Relaxed structures from a DFT study of gaseous BCl2(NiPr2); name: dichloro(diisopropylamino)borane

They can include metastable forms and fragments. An ion may have rearranged or come apart. Learned potentials proposed many of the starting structures.

The neutral form of BCl2(NiPr2) (1 B, 6 C, 2 Cl, 14 H and 1 N atoms, singlet), relaxed in ωB97X-D3(BJ):
24
pbc="F F F"
B 1.12 1.173 -1.322
Cl 2.603 0.715 -2.192
Cl 0.575 2.829 -1.656
C -1.967 0.892 -0.64
C -0.777 0.631 0.285
C -0.564 1.737 1.32
N 0.463 0.301 -0.463
C 0.973 -1.07 -0.231
C -0.013 -2.129 -0.727
C 1.385 -1.282 1.227
H -1.844 1.818 -1.216
H -2.097 0.059 -1.347
H -2.889 0.982 -0.043
H -1.02 -0.278 0.851
H 0.284 1.493 1.977
H -0.366 2.708 0.848
H -1.465 1.839 1.945
H 1.879 -1.162 -0.84
H -0.258 -1.963 -1.788
H -0.953 -2.131 -0.152
H 0.434 -3.13 -0.63
H 0.528 -1.235 1.917
H 2.12 -0.523 1.535
H 1.847 -2.274 1.343

The cation of BCl2(NiPr2) (1 B, 6 C, 2 Cl, 14 H and 1 N atoms, charge +1, doublet), relaxed in ωB97X-D3(BJ):
24
pbc="F F F"
B -0.881 0.248 1.513
Cl -0.617 -0.874 2.782
Cl -1.939 1.594 1.612
C 0.587 2.065 -0.92
C 1.045 0.849 -0.087
C 1.791 1.248 1.182
N -0.133 0.038 0.226
C -0.572 -0.982 -0.727
C 0.199 -2.285 -0.429
C -2.086 -1.166 -0.678
H 1.487 2.595 -1.262
H -0.018 2.753 -0.314
H 0.01 1.759 -1.805
H 1.68 0.213 -0.726
H 2.679 1.833 0.904
H 1.172 1.887 1.833
H 2.124 0.369 1.752
H -0.258 -0.615 -1.718
H -0.108 -2.714 0.535
H -0.037 -3.005 -1.226
H 1.287 -2.123 -0.421
H -2.616 -0.232 -0.91
H -2.418 -1.536 0.306
H -2.377 -1.92 -1.423

The anion of BCl2(NiPr2) (1 B, 6 C, 2 Cl, 14 H and 1 N atoms, charge -1, doublet), relaxed in ωB97X-D3(BJ):
24
pbc="F F F"
B -0.49 0.772 -1.862
Cl -1.989 1.966 -1.692
Cl 0.8 1.626 -2.939
C -1.891 -1.191 0.03
C -0.367 -1.049 -0.1
C 0.211 -2.171 -0.972
N 0.043 0.255 -0.599
C 0.678 1.171 0.341
C 2.07 0.685 0.768
C -0.2 1.51 1.557
H -2.304 -0.405 0.681
H -2.36 -1.074 -0.96
H -2.168 -2.179 0.443
H 0.061 -1.171 0.912
H -0.093 -3.17 -0.61
H 1.311 -2.115 -0.986
H -0.145 -2.042 -2.008
H 0.824 2.108 -0.22
H 2.013 -0.269 1.32
H 2.568 1.421 1.426
H 2.696 0.528 -0.124
H -0.375 0.623 2.191
H 0.281 2.278 2.188
H -1.173 1.894 1.217

The neutral form of BCl(NiPr2) (1 B, 6 C, 1 Cl, 14 H and 1 N atoms, doublet), relaxed in ωB97X-D3(BJ):
23
pbc="F F F"
B -1.136 1.11 -1.427
Cl -1.468 0.828 -3.132
C -1.53 0.696 1.566
C -0.194 0.692 0.824
C 0.537 2.028 0.943
N -0.377 0.313 -0.596
C 0.281 -0.931 -1.049
C -0.274 -2.156 -0.32
C 1.804 -0.828 -0.947
H -2.027 -0.282 1.482
H -1.382 0.925 2.633
H -2.2 1.458 1.137
H 0.443 -0.083 1.277
H 1.504 1.994 0.42
H 0.72 2.28 2
H -0.067 2.834 0.495
H 0.023 -1.03 -2.112
H -0.047 -2.133 0.757
H 0.171 -3.075 -0.732
H -1.366 -2.217 -0.442
H 2.142 -0.733 0.097
H 2.172 0.044 -1.51
H 2.273 -1.732 -1.366

The cation of BCl(NiPr2) (1 B, 6 C, 1 Cl, 14 H and 1 N atoms, charge +1, singlet), relaxed in ωB97X-D3(BJ):
23
pbc="F F F"
B 1.694 -0.476 0.359
Cl 3.244 -0.907 0.691
C -0.032 -1.365 2.155
C -0.652 -0.563 1.016
C -1.71 -1.344 0.25
N 0.448 -0.127 0.094
C 0.156 0.701 -1.123
C 1.471 0.965 -1.85
C -0.571 1.981 -0.734
H 0.719 -0.777 2.708
H 0.428 -2.297 1.783
H -0.807 -1.654 2.88
H -1.084 0.364 1.423
H -1.274 -2.239 -0.222
H -2.491 -1.672 0.951
H -2.198 -0.737 -0.525
H -0.488 0.076 -1.76
H 2.152 1.576 -1.233
H 1.974 0.027 -2.138
H 1.285 1.525 -2.777
H -0.751 2.579 -1.639
H 0.035 2.583 -0.039
H -1.548 1.781 -0.272

The anion of BCl(NiPr2) (1 B, 6 C, 1 Cl, 14 H and 1 N atoms, charge -1, singlet), relaxed in ωB97X-D3(BJ):
23
pbc="F F F"
B -1.532 1.156 -1.138
Cl -1.986 0.419 -2.891
C -1.186 0.674 1.851
C -0.062 0.701 0.811
C 0.642 2.062 0.792
N -0.539 0.307 -0.531
C 0.078 -0.912 -1.059
C -0.25 -2.152 -0.217
C 1.588 -0.759 -1.282
H -1.65 -0.325 1.891
H -0.801 0.926 2.856
H -1.964 1.395 1.557
H 0.687 -0.045 1.125
H 1.481 2.052 0.078
H 1.033 2.318 1.795
H -0.073 2.83 0.462
H -0.377 -1.066 -2.045
H 0.174 -2.092 0.8
H 0.154 -3.063 -0.692
H -1.342 -2.263 -0.125
H 2.138 -0.603 -0.338
H 1.784 0.104 -1.938
H 2.004 -1.663 -1.763
